r2SCAN gives cubic PdSnTi6 [Pm-3, no. 200] a total spin magnetic moment with spin-orbit coupling of 0.59 μB per formula unit. r2SCAN gives Ba5PtAg [P21/m] a total spin magnetic moment with spin-orbit coupling of 0.53 μB per formula unit. r2SCAN gives monoclinic Cs2O12Pu3Y [C2/m, no. 12] a total spin magnetic moment with spin-orbit coupling of 4.73 μB per formula unit. r2SCAN predicts that hexagonal Ca6PSn2 [P-62m, no. 189] has a total spin magnetic moment with spin-orbit coupling of 1.11 μB per formula unit. r2SCAN predicts that monoclinic Ge2PtY2 [C2/m, no. 12] has a total spin magnetic moment with spin-orbit coupling of 0.29 μB per formula unit. r2SCAN predicts that ZrV6Sn6 [P6/mmm] has a total spin magnetic moment with spin-orbit coupling of 0.77 μB per formula unit. r2SCAN predicts that rhombohedral Cs2MgO12U3 [R-3m, no. 166] has a total spin magnetic moment with spin-orbit coupling of 0.00 μB per formula unit. r2SCAN gives Ni9Ga2Te [P4/mmm] a total spin magnetic moment with spin-orbit coupling of 1.74 μB per formula unit. r²SCAN+rVV10 gives orthorhombic Bi2La5Sb2 [Cmce, no. 64] a total spin magnetic moment with spin-orbit coupling of 1.69 μB per formula unit. r2SCAN gives monoclinic Al3Cm3Si3O12N2 [C2, no. 5] a total spin magnetic moment with spin-orbit coupling of 6.84 μB per formula unit. r2SCAN gives Y5Mg4Au [P4/mmm] a total spin magnetic moment with spin-orbit coupling of 0.94 μB per formula unit. r2SCAN gives tetragonal NbSb2Ti5 [P-4m2, no. 115] a total spin magnetic moment with spin-orbit coupling of 4.44 μB per formula unit. r²SCAN+rVV10 predicts that TaI2Br5 [I4mm] has a total spin magnetic moment with spin-orbit coupling of 0.21 μB per formula unit. r2SCAN gives Sr6Sn2N [P-3m1] a total spin magnetic moment with spin-orbit coupling of 1.00 μB per formula unit. r²SCAN+U gives triclinic O14P4TlV2 [P-1, no. 2] a total spin magnetic moment with spin-orbit coupling of 3.00 μB per formula unit. r2SCAN predicts that monoclinic Am4B3LaO10 [Cm, no. 8] has a total spin magnetic moment with spin-orbit coupling of 27.43 μB per formula unit. r2SCAN predicts that cubic Ba3O12Pu4 [Im-3, no. 204] has a total spin magnetic moment with spin-orbit coupling of 0.11 μB per formula unit. r2SCAN gives Ba4AlSn3 [Pmm2] a total spin magnetic moment with spin-orbit coupling of 0.51 μB per formula unit. r2SCAN gives tetragonal Pd2Si2Yb [I4/mmm, no. 139] a total spin magnetic moment with spin-orbit coupling of 0.11 μB per formula unit. r²SCAN+rVV10 gives La6PdTe2 [P-62m] a total spin magnetic moment with spin-orbit coupling of 0.25 μB per formula unit. r²SCAN+rVV10 gives La5Si2Bi2 [Cmce] a total spin magnetic moment with spin-orbit coupling of 2.34 μB per formula unit. r2SCAN predicts that trigonal AgBa6Pt [P-31c, no. 163] has a total spin magnetic moment with spin-orbit coupling of 0.62 μB per formula unit. r²SCAN+rVV10 gives orthorhombic Cd2Eu5FSb5 [Cmcm, no. 63] a total spin magnetic moment with spin-orbit coupling of 34.59 μB per formula unit. r2SCAN predicts that hexagonal PRe4Zr9 [P63/mmc, no. 194] has a total spin magnetic moment with spin-orbit coupling of 0.63 μB per formula unit.